Task: estimate the r²SCAN+rVV10 result for a top Cu atom (originally bonded to 3 Cl) carrying 1 CH3CN on CuCl (110) surface (1.60 nm² cell) (remark: the whole slab distorted, so it may not be the real surface).
Answer: Bader charge of the Cu atom 0.74 e, sum of the Bader charges of the ligands -0.01 e, Δz(Cu), outward positive 0.73 Å, shortest bond length between the Cu atom and the surface 2.32 Å and number of remaining Cu–surface bonds 3

Task: estimate the r²SCAN result for a Cu-for-Si substitution in hafnon (HfSiO$_4$) (remark: this charge state isn't settled).
Answer: net atomic charge of Cu from Bader analysis, defect charge state 0 1.48 e